Computed values

Iron on the cadmium site (Fe_{Cd}) in stannite-type Cu2CdSnTe4 (1 out of 4) was studied in r2SCANh, where its calculated maximum bandgap in the neighbourhood of the Fermi energy equals 0.419 eV, its calculated gap between the highest occupied and lowest unoccupied levels equals 0.419 eV, its net μ_spin per cell equals 4 Bohr magnetons and its maximum local spin moment equals 3.502 Bohr magnetons. Within LDA, the (100) surface of Rb4IrO4 [I4/m] (8.2 Å film) (remark: not the ground state; doubtful: it includes the strain energy of another functional's geometry) is found to have a surface energy σ of 0.68 J/m2. TaWN2 [P3m1] was studied in PBEsol, where its E_form equals -0.49 eV/atom. a (100)-oriented SrYAgSe3 surface [P21/m] (8.0 Å thick layer) was studied in PBEsol, where its surface energy σ equals 0.76 J/m2. Within r²SCAN, a (11-20)-oriented film of Ni3GeSi (thickness ≈ 8 Å, indices referred to the ordered cell, Pd substituted for the outermost Ge) is found to have an electron work function of 5.00 eV. Within r²SCAN, a (11-20)-oriented PtNiAl3 surface [P3m1] (8.2 Å thick layer) is found to have a surface energy σ of 1.70 J/m2. The (11-20) surface of CaCuAs [P-6m2] (10.2 Å film) was studied in r2SCAN+rVV10 (remark: doubtful), where its electron work function equals 3.76 eV. Within PET-OMat-S (machine-learned potential), Sc4Rh2NiGa [R-3m] is found to have a volume of 17.2 Å3/atom. Within LDA, a (001)-oriented Rb2Te5 surface [C2/m] (10.2 Å thick layer) is found to have a VBM depth below vacuum of 3.50 eV. A neutral vacancy on the hydrogen sublattice (V_{H}) in KHClI [Pm] (periodic cell with 32 atoms) was studied in HSE06, where its calculated maximum bandgap in the neighbourhood of the Fermi energy equals 2.914 eV, its calculated gap between the highest occupied and lowest unoccupied levels equals 1.885 eV, its net μ_spin per cell equals 1 Bohr magnetons and its maximum local spin moment equals 0.417 Bohr magnetons. YCu2Ga2 [P4/nmm] was studied in PET-OMat-S (machine-learned potential), where its bulk modulus K equals 91 GPa. Within r²SCAN, a (11-20)-oriented Sr6Pt2Au surface [P-31m] (14.8 Å thick layer) is found to have an average nearest-neighbour interatomic distance of 2.984 Å, a film thickness (nucleus to nucleus) of 13.55 Å and a separation of the closest pair of atoms of 2.903 Å.